Simulation summary

[MS-B86bl] Au3 Cs3 I3 K1 Rb2 [Cm] (remark: doubtful: it includes the strain energy of another functional's geometry): E_f = -0.9 eV/atom
[MACE-MPA-0 (machine-learned potential)] Cs2BaSn2Te4 [C2/m]: E_f = -0.9 eV/atom
[DFT-PBEsol] ordered Ga0.2Al0.8As [R3m]: E_f = -0.4 eV/atom
[PET-MAD-S 1.6 (machine-learned potential)] Ti2GaN [P63/mmc]: E_f = -1.4 eV/atom
[DFT (r2SCAN)] strontium iridium hydride (Sr2IrH5) [I4mm]: E_f = -0.7 eV/atom
[DFT (LDA)] B1 C1 Cs1 [P63/mmc] (remark: doubtful: it includes the strain energy of another functional's geometry): E_f = 0.5 eV/atom
[OFR2] Sr-Au-Ga compound Sr2Au3Ga [Pmm2]: E_f = -0.7 eV/atom
[SG4] Hg1 S2 Se3 Zn4 [R3m]: E_f = -0.5 eV/atom
[PET-OMat-S (machine-learned potential)] ordered PbS0.25Se0.75 [P4/mmm]: E_f = -0.6 eV/atom
[SOGGA] As1 Cd1 P1 Si1 [I212121] (remark: doubtful: it includes the strain energy of another functional's geometry): E_f = -0.1 eV/atom
[SOGGA] Sc2AuGa3 [P3m1]: E_f = -0.7 eV/atom
[DFT (r2SCAN)] platinum cobalt silicide (PtCo2Si2) [P4/mbm]: E_f = -0.4 eV/atom